Calculated properties

| crystal | space group | functional | remark | formation energy [eV/atom] |
|---|---|---|---|---|
| ordered P2Se0.5S0.5 | P-1 | optB88-vdW | doubtful: it includes the strain energy of another functional's geometry | 0.0 |
| Al2MoVN4 | P3m1 | hybrid DFT (HSE06) | - | -0.8 |
| molybdenum aluminum antimonide Mo2AlSb3 | P-4m2 | hybrid DFT (HSE06) | doubtful: it includes the strain energy of another functional's geometry | 0.0 |
| rubidium sodium technetium oxide Rb2NaTcO4 | I-4 | DFT (r2SCAN) | - | -1.7 |
| Al7P2As3Sb2 | R3m | DFT (r2SCAN) | - | -0.5 |
| BaSrCa2O2S2 | P3m1 | DFT (LDA) | - | -2.5 |
| ordered Hg0.25Zn0.75O | P-4m2 | hybrid DFT (HSE06) | - | -1.2 |
| Sr2YScNi4Zn2 | C222 | DFT (LDA) | - | -0.2 |
| Ti3Te2Se | R32 | hybrid DFT (HSE06) | - | -0.9 |
| Ir-Ag-Cu-Al compound IrAgCu2Al4 | Cmm2 | hybrid DFT (HSE06) | doubtful: it includes the strain energy of another functional's geometry | -0.4 |
| Ba2Sr2AsSbBr2 | P2/m | MACE-MPA-0 (machine-learned potential) | - | -1.6 |
| lanthanum gallium silicide LaGaSi | I4_1md | DFT (PBEsol) | - | -0.8 |
| SrPbCdO2ICl | Cm | DFT (r2SCAN) | - | -1.8 |
| In3AuO6 | P-1 | DFT (PBEsol) | - | -1.2 |
| MgLaLuSiO6 | R3 | MACE-MPA-0 (machine-learned potential) | - | -3.3 |
| Ba2Ag2IBr5 | Cm | PET-OMat-S (machine-learned potential) | - | -1.5 |
| ordered In0.25Al0.75As | P3m1 | SevenNet-l3i5 (machine-learned potential) | - | -0.4 |
| cerium iron cobalt phosphide Ce2Fe3CoP4 | C222 | optB86b-vdW | doubtful: it includes the strain energy of another functional's geometry | -1.0 |
| Hf2SiN | P6_3/mmc | DFT (PBEsol) | - | -1.2 |
| NaLi2BiBr6 | R-3 | hybrid DFT (HSE06) | - | -1.4 |
| NbMoSeTe3 | P3m1 | hybrid DFT (HSE06) | doubtful: it includes the strain energy of another functional's geometry | -0.6 |
| Zr4GaSnN2 | P-6m2 | DFT (r2SCAN) | - | -1.2 |
| Sc-Zr-Ag compound Sc2Zr2Ag | I4/mmm | MACE-MPA-0 (machine-learned potential) | - | -0.1 |
| yttrium cobalt germanide Y2Co3Ge | R-3m | hybrid DFT (HSE06) | - | 0.0 |
| Y-Fe-Hg compound Y3Fe2Hg | P4/mmm | PET-OMat-S (machine-learned potential) | not the ground state | -0.1 |
| potassium lead bismuth antimonide K2PbBiSb | Ima2 | r²SCAN+SOC | - | -0.4 |
| Mg2ZrRh4In | P4/mmm | rVV10 | - | -0.7 |
| CaRuCoAs2 | I-4m2 | hybrid DFT (HSE06) | doubtful: it relaxed to a cell whose proportions differ from the given one's by over 8% | -0.6 |
| ordered Ta0.5Nb0.5Rh2Al3 | I4/mmm | r²SCAN-L | - | -0.8 |
| WVGe2Si2 | Cm | hybrid DFT (HSE06) | doubtful: it includes the strain energy of another functional's geometry | -0.2 |
| magnesium platinum silver antimonide MgPt4AgSb | P4/mmm | DFT (LDA) | - | -0.4 |
| half-Heusler CoNbSb | F-43m | MS2 | - | -0.3 |